Q: What does HSE06 hybrid DFT give for CuLa₂N₂ [I4/mmm, no. 139]?
A: The DOS within ~0.2 eV of E_F is 0.270 states/eV per atom.

Q: What does r2SCAN meta-GGA give for In₂Au₂Ag [P3̄m1, no. 164]?
A: The mean atomic volume is 21 A^3/atom.

Task: estimate the HSE06 hybrid DFT result for MgBe₂SeS₂ [Cc, no. 9] (uniaxial strain ε = +2.4% along [001]).
Answer: calculated energy band gap 3.9 eV

Task: estimate the PBEsol+DMFT result for Fe₃CoNi₂ [Pmmm, no. 47].
Answer: largest local d moment surviving at long times in the paramagnet 2.058 Bohr magnetons and largest unscreened (instantaneous) d-shell local moment 2.489 Bohr magnetons

Task: estimate the mTASK result for Ga₂PbBr₆ [R3, no. 146] ((0001) in-plane biaxial strain of -3%).
Answer: calculated min. direct gap 4.309 eV

Q: What does DFT (PBEsol) give for Cu₃AuZn₄ [P4/mmm, no. 123]?
A: The DOS within ~0.2 eV of E_F is 0.252 states/eV per atom.

Task: estimate the r2SCAN+D3(BJ)-ATM result for K₂ScSbTe₃S [Pm, no. 6] (uniaxial strain ε = -2.4% along [001]).
Answer: ⟨ε_∞⟩ 8.406 and zero-frequency electronic refractive index (directional average) 2.899

Task: estimate the DFT-LDA result for Sc₂NiAs [Amm2, no. 38] ((001) in-plane biaxial strain of -3%).
Answer: DOS within ~0.2 eV of E_F 0.689 states/eV per atom, Fermi velocity averaged over the Fermi surface 2.597 10⁵ m/s, strain energy per atom 23.25 meV/atom and mean in-plane stress (negative in compression) -7.834 GPa